First-principles data

Crystal & Space group & System & Functional & Remark & Result \\
\hline
K2PbBr6 & I4/m & - & LAK & doubtful & orientationally averaged effective hole mass (harmonic average) 1.672 m₀ \\
Pb2Mg2SSe3 & P4mm & at 6 GPa & GLLB-SC & - & orientationally averaged effective hole mass (harmonic average) 0.313 m₀ \\
FePTe & P21/c & - & PBEsol & doubtful: two programs disagree under PBEsol & orientationally averaged effective hole mass (harmonic average) 1.068 m₀ \\
Ca$_{2}$As$_{2}$O$_{7}$ & #2 & - & r2SCAN & doubtful & orientationally averaged effective hole mass (harmonic average) 3.184 m₀ \\
PbSO$_{3}$ & #11 & +3.6% shear strain between [010] and [100] & PBEsol & - & orientationally averaged effective hole mass (harmonic average) 2.472 m₀; strain energy 1.501 meV atom⁻¹; shear component of the stress tensor 0.971 GPa \\
Na$_{2}$LuScTe$_{4}$ & #10 & - & mBEEF & - & orientationally averaged effective hole mass (harmonic average) 0.341 m₀ \\
CaSeO$_{3}$ & #14 & +0.75% biaxial strain in the (010) plane & PBEsol & doubtful & orientationally averaged effective hole mass (harmonic average) 3.467 m₀ \\
tetragonal SrSnO$_{3}$ & - & -3.6% uniaxial strain along [110], other dimensions held & r2SCAN & doubtful & orientationally averaged effective hole mass (harmonic average) 1.482 m₀ \\
C12H30I4N2 & C2/m & - & HSE06 & doubtful & orientationally averaged effective hole mass (harmonic average) 3.341 m₀ \\
SrPbH$_{2}$O$_{2}$ClBr & #156 & -0.8% uniaxial strain along [11-20] & MS1 & - & orientationally averaged effective hole mass (harmonic average) 1.838 m₀; strain energy 0.207 meV atom⁻¹; uniaxial stress (tension positive) -0.339 GPa \\
Rb$_{2}$PbSn$_{2}$Se$_{4}$ & #12 & - & HSE06 & doubtful & orientationally averaged effective hole mass (harmonic average) 0.530 m₀ \\
monoclinic Y$_{2}$O$_{3}$ & #12 & +1.5% biaxial strain in the (010) plane & r2SCAN & - & orientationally averaged effective hole mass (harmonic average) 1.372 m₀; strain energy 4.748 meV atom⁻¹; mean in-plane stress σ$_{∥}$ (positive = tensile) 3.880 GPa \\